Simulation summary

Crystal, Symmetry, Case, Functional, Result
Ca4RhPd3, P4/mmm, "neutral calcium-site vacancy (VCa), supercell of 32 atoms", HSE06, DOS near E_F (about ±0.4 eV) 0.329 states/eV per atom
NbIr2, I41/amd, -, PET-OMat-S (machine-learned potential), elastic stiffness coefficient c44 145.8 GPa; Poisson's ratio ν_H in the Hill approximation 0.283; longitudinal wave velocity of the polycrystalline aggregate 5.254 km s⁻¹; transverse wave speed c_T in a polycrystalline solid 2.889 km s⁻¹; Debye temperature (elastic) 384.1 K